According to rev-vdW-DF2//r2SCAN+rVV10, the removal of one surface atom as GaCl3(g) on restructured bare (010) surface of β-Ga2O3 following adsorption of 5.1 molecules of HCl per square nanometer (1.37 nm² surface cell) (remark: not checked against measurements; a rebuilt layer, which a real surface needn't reach; an upper bound) has an E_rem, lowest value among the sites found, any ligands sourced from the surface of 3.57 eV.

According to PBEsol on HSE06 geometries, the B(Si)-P(Si) associate in quartz (SiO2) (space group P3_221) (charge -1, spin 1/2, about C1 symmetry, nucleus: B with 4 O at 1.46 to 1.49 Å, part of the defect, 2.83 Å from the atom with the most spin) (remark: this charge is never the stable one) has an isotropic ¹¹B hyperfine coupling constant of -4.27 MHz, a dipolar hyperfine coupling T of ¹¹B (A∥ = a_iso + 2T) of 1.29 MHz, a ¹¹B quadrupolar coupling constant CQ of 0.30 MHz and a net spin within the atom's Voronoi cell of 0.000 electrons.

At the r2SCAN+rVV10 level, scandium-doped wurtzite AlN (16.7% of cation sites) ((0001) film, equibiaxial strain 0%, one SQS realization, cell contents Al40Sc8N48) shows an effective coordination number of Al of 4.0, a mean bond length around Al of 1.898 angstrom, an effective coordination number of Sc of 4.0, a mean bond length around Sc of 2.064 angstrom, an effective coordination number of N of 3.9 and a mean bond length around N of 1.915 angstrom.

At the r2SCAN+rVV10 level, the band of the bend of OH bonded to two Zr (the higher in wavenumber of 2 such; 3 modes per cell) on ZrO2(-111) (monoclinic, hydroxylated, terminal OH 2.3/nm², bridging OH 2.3/nm², H2O 2.3/nm²) (cell area 1.3 nm²) (remark: such values missed their lab check in r2SCAN+rVV10) shows an intensity-weighted average harmonic wavenumber of 910 1/cm and an ω_harm (D in place of H) of 663 1/cm.

At the r²SCAN level, La2O3 (space group P-3m1) (A-type structure, in shear on (0001) along [-12-10], other stresses relaxed) (remark: the structure may change to another form before the highest stress; the indices depend on the axes' setting, which may be turned 180° about c from the usual one) shows a strain normal to the shear plane at 24.5% shear strain of 6.9 %, a strain normal to the shear plane at 28% shear strain of 8.0 %, a strain normal to the shear plane at 31.5% shear strain of 8.9 %, a strain normal to the shear plane at 35% shear strain of 9.7 %, a strain normal to the shear plane at 38.5% shear strain of 10.4 % and a strain normal to the shear plane at 42% shear strain of 11.0 %.

According to HSE06 on r2SCAN+rVV10 geometries, m-ZrO2 (space group P21/c) with uncompensated oxygen vacancies at 1.56% of oxygen sites (lattice-matched to the (001) plane of the polar phase at +2% biaxial strain, in its own lowest-energy orientation, Zr32O63 supercell) (remark: not checked against measurements) has a calculated bandgap energy (counting any defect levels) of 2.24 eV.

At the rev-vdW-DF2 level, the reaction CHCHC(CHC)CHC* → CCHCCHC* + C2H2* on Ni(111) (remark: not checked against measurements) shows a ΔE_rxn (species adsorbed separately) of -0.04 eV.

At the transition-state theory on RPBE with r2SCAN+rVV10's prefactor level, a single Mg adatom at a densely packed step edge of Mo(110) (remark: the same calculation in r2SCAN+rVV10 missed its lab check on barriers) shows a ledge-diffusion hop rate per path along the step bottom at 25 °C of 4.2e+08 s⁻¹, a ledge-diffusion hop rate per path along the step bottom at 100 °C of 2.5e+09 s⁻¹, a ledge-diffusion hop rate per path along the step bottom at 250 °C of 2e+10 s⁻¹ and a ledge-diffusion hop rate per path along the step bottom at 400 °C of 6.2e+10 s⁻¹.

According to LAK on r2SCAN geometries, an O atom (bonded to 2 In and 1 Ga at 1.93 to 2.13 Å) in amorphous ternary oxide containing indium and gallium in a mole ratio of 2 to 1 (pristine, quenched model 1) (remark: such values missed their lab check; a learned potential made the glass) has a C_Q(¹⁷O) of 5.09 MHz.

According to ωB97M-V/C-PCM//B3LYP-D4, Si-Si scission by H3PO4(aq) (Si model cluster: SiH(SiH3)2-SiH3) (explicit solvation by 3 extra waters, 1 molar etchant, direct channel, not via an adduct) (remark: this method missed its lab check; the change with temperature is unreliable) has a per-bond log10 TST rate (rate in s⁻¹) for 1 M etchant at T = 80 °C of -11.2 and a per-bond log10 TST rate (rate in s⁻¹) for 1 M etchant at T = 160 °C of -8.6.

According to PBEsol on r2SCAN geometries, the recoil ejection of Br from the surface of clean Si(100)-p(2×2) buckled-dimer surface after addition of 0.8 HBr per nm² (outermost Br atom with 1 Br-Si bond to the surface, recoil along the outward surface normal, 1.18 nm² cell, 0 K) (remark: the same calculation in r2SCAN missed its lab check on differences between elements' cohesive energies) has an energy cost of removing a neutral bromine atom with all atomic positions fixed of 3.81 eV.

According to HISS, an O vacancy near the interface of Al2O3 on Al0.25Ga0.75N(0001) (3.0 Å into the amorphous Al2O3 from interface 1, the Ga face, (0001), of Al0.25Ga0.75N against Al2O3, at a site bonded to 4 Al, Fermi level at the VBM of Al0.25Ga0.75N, against O2 molecules) (remark: one site in one model; a lower structure may be missing; not checked against measurements) has a formation energy of the defect with charge q = +2 of -0.64 eV.

According to LAK on r2SCAN geometries, an O atom (bonded to 3 Ga at 1.84 to 2.04 Å) in a-In–Ga–Zn–O with cation ratio In:Ga:Zn = 1:4:1 (pristine, quenched model 1) (remark: such values missed their lab check; a learned potential made the glass) has a C_Q(¹⁷O) of 6.15 MHz.

At the HSE06 on r2SCAN geometries level, 3C-SiC (F-43m) with Ga on 3.12% of the Si sites (1.5×10²¹ cm⁻³) (periodic array of neutral dopants, at the undoped r2SCAN lattice, no spin-orbit coupling) (remark: not checked against measurements) shows a hole Fermi energy Ev − EF of the undoped host at equal hole density in the rigid-band approximation of 0.164 eV and a Fermi-level DOS of the undoped crystal in the rigid-band approximation (RBA) at the same hole density p of 1.3e+22 per eV per cm³.

At the HSE06 on r2SCAN geometries level, an O atom (bonded to 1 In, 1 Ga and 1 Zn at 1.84 to 2.06 Å) in amorphous form of InGaZnO4 (pristine, quenched model 3) (remark: such values missed their lab check; a learned potential made the glass) shows a C_Q(¹⁷O) of 5.29 MHz.

According to PBEsol on HSE06 geometries, the point defect Ni(Si) in 4H-SiC (space group P6_3mc) (4H polytype, charge 0, spin 1, on the hexagonal site of Si, about Cs symmetry, nucleus: Si with 4 C at 1.88 to 1.89 Å, 3.1 Å from the atom with the most spin, mean of 2 alike) has a net spin within the atom's Voronoi cell of 0.016 electrons.

According to r2SCAN+rVV10, the etch step (*N)2(*NH)Si(OH) + HF(g) + H2O(g) → (*N)2(*NH)SiF + H2O(g) + H2O(g) (HF replacing OH, with H2O as the proton's relay) on β-Si3N4(0001) with 6.0 NH2 and 6.0 NH per nm² (1.50 nm² cell) has a final-state length of the newly formed Si–F bond of 1.61 angstrom.

According to scalar-relativistic Hartree-Fock, the isolated neutral Sb–Hf diatomic system (collision: head-on, energy: CM frame, electronic state: lowest found) (remark: not checked against measurements) has a distance of closest approach at 300 eV of 0.990 angstrom, a distance of closest approach at 1000 eV of 0.739 angstrom and a distance of closest approach at 3000 eV of 0.544 angstrom.

At the GGA-PBEsol level, wurtzite Al0.75Sc0.25N alloyed with Mg and Hf at 2.08% and 2.08% of the cation sites, respectively (unstressed single-domain crystal, disorder represented by a single Al34Sc12HfMgN48 quasirandom cell) (remark: not checked against measurements) shows a piezoelectric modulus e33 of 2.39 C m⁻², a piezoelectric modulus e31 of -0.73 C m⁻², a piezoelectric modulus e15 of -0.29 C m⁻² and an effective piezoelectric stress coefficient e31,f of a clamped film of -2.15 C m⁻².

At the RPBE at r2SCAN's lattice level, the Mg(Sc)-N(O) associate in C-type Sc2O3 (charge +2, C1 symmetry, local vibrational mode: the only one, mainly a stretch of O-N) (remark: its lab check passed, but had no case like this) shows an ω_harm of 1360 1/cm.

According to rev-vdW-DF2, solid Si4O4Cl8 (SMILES Cl[Si]1(Cl)O[Si](Cl)(Cl)O[Si](Cl)(Cl)O[Si](Cl)(Cl)O1) (molecular crystal, sp. gr. P-1, Z(primitive) = 1) (remark: this method missed its lab check on differences between like compounds; melting and decomposition are ignored; a very soft mode may overstate the entropy and pressure; this functional's sublimation energies depend on the pseudopotentials) has a decadic logarithm of the saturation pressure p_sat in Pa at 25 °C of -0.5, a decadic logarithm of the saturation pressure p_sat in Pa at 75 °C of 2.2, a decadic logarithm of the saturation pressure p_sat in Pa at 125 °C of 4.1 and a temperature for a sublimation pressure of 1 Torr of 347 K.

At the r2SCAN+rVV10 level, monoclinic Hf0.5Zr0.5O2 of space group P21/c doped with Y (6.25% of cation sites) and Ge (3.12% of cation sites), compensated by vacancies on 1.56% of O sites (fully relaxed, single Zr15Hf14Y2GeO63 SQS) shows a Z*(Y), mean of 3.93 e, a Z*(Hf), mean of 5.13 e, a Z*(Zr), mean of 5.23 e, a Z*(Ge), mean of 3.99 e and a Z*(O), mean of -2.57 e.

According to HISS, the point defect Cu(In) in bixbyite In2O3 (at the In site with 6 O neighbors (average distance 2.19 Å), spin moment 2 μB in the 0 charge state and 1 μB in the -1 charge state, with the 0 charge state in a metastable structure) (remark: the host also self-traps holes; such values missed their lab check) has a vertical PL energy, valence band hole captured by the defect at q = -1 of 0.48 eV and a vertical optical transition energy for hole ionization at q = 0 of 2.56 eV.

At the HSE06 (relaxed in HSE06) + transition-state theory with r2SCAN prefactors level, O-vacancy defect in a-In-Ga-Zn-O of metal composition In:Ga:Zn = 1:3:6 (atomic) (averaged over samples) (remark: a learned potential made the glass; not checked against measurements) shows a log10 D (cm²/s) at 100 °C, EF at the CBM, with trapping in charge state 0 of -24.2, a log10 D (cm²/s) at 200 °C, EF at the CBM, with trapping in charge state 0 of -19.3, a log10 D (cm²/s) at 300 °C, EF at the CBM, with trapping in charge state 0 of -16.1 and a log10 D (cm²/s) at 400 °C, EF at the CBM, with trapping in charge state 0 of -13.9.

At the r2SCAN+rVV10 level, WF6 over a complete fcc-hollow H adlayer on Ru(0001) (not dissociated, surface concentration 0.99E14 cm-2) shows an E_def(surface) of 0.00 eV, an E_def(adsorbate) of 0.01 eV, an interaction energy of the deformed adsorbate and surface of -0.38 eV and a nonlocal dispersion contribution to the adsorption energy of -0.27 eV.

According to r2SCAN+rVV10, the etch step (*Si)GeF3 + H(g) → *Si• + GeHF3(g) (H• breaking the last Ge-Si back bond, from the Ge side; once the site has reacted with 2 F2) on Si0.5Ge0.5(100)-(2×1), with one F on each dimer atom (site with one Ge atom initially bonded to three F (1.70, 1.74, 1.75 Å) and one Si (2.38 Å), 1.22 nm² surface cell) (remark: not checked against measurements; one random arrangement of the alloy) has an E_ads before reaction (negative = bound) of -0.04 eV and an energy of the separated products relative to the separated reactants of -1.15 eV.

According to ωB97X-D3(BJ), gaseous InH2(NHtBu) (name: (tert-butylamido)dihydridoindium) has a ZPE correction of 4.104 eV.

According to r2SCAN with HSE06 band edges, the point defect Pt(i) in cubic Y2O3 (space group Ia-3) (remark: a lower state may be missing; spin-orbit coupling matters here, and is left out; less sure for a partly filled d or f shell; an unsure finite-size correction; a charge may not be stable; the host's gap may be too narrow) has a (+4/+3) CTL above the VBM of 1.40 eV, a (+4/+3) CTL below the CBM of 4.25 eV, a (+3/+2) CTL above the VBM of 1.57 eV and a (+3/+2) CTL below the CBM of 4.08 eV.

At the DD-PBE0 on HSE06 geometries level, the F(O)-V(O) associate in monoclinic HfO2 (0 charge state, spin-1/2, at O sites with 4 and 3 Hf neighbors at average distances of 2.20 and 2.08 Å respectively, near-C1 symmetry) shows a total fluorine spin population of 0.05 electrons, a total hafnium spin population of 0.69 electrons and a total oxygen spin population of 0.26 electrons.

According to r2SCAN+rVV10//rev-vdW-DF2, the bond-breaking step that turns adsorbed CH3O into adsorbed CH3 plus oxygen adatom on Al/Co-terminated CoAl(110) (remark: the same calculation in rev-vdW-DF2 missed its lab check; the slab's lower magnetic state isn't used) has a forward barrier Ea,fwd, referenced to the adsorbed reactant of 1.59 eV.

According to HISS, a Si vacancy with added 3 H near the interface of SiO2 on the polar faces of 4H-SiC (depth 3.2 Å in the 4H-SiC, SiO2 on Si-face (0001), interface 1) (remark: one site in one model; shallow levels aren't counted) has a lowest-formation-energy charge state with the Fermi level at the valence band edge of 4H-SiC of 0.00 e and a stable charge state for EF at the 4H-SiC conduction band minimum of -1 e.

At the PBE0-D3(BJ)//ωB97X-D3(BJ) level, gaseous PdO2⁺ (doublet, cation of: palladium dioxide) shows an electronic energy of the sextet relative to the doublet of 0.45 eV.